Au$_{2}$WS$_{4}$ in P-42m, #111, uniaxial strain ∥ [110]: +3% by GW (G₀W₀@PBEsol) → calculated minimum vertical band gap 1.768 eV
InGe2SbS5, sheet by GLLB-SC → calculated minimum vertical band gap 1.367 eV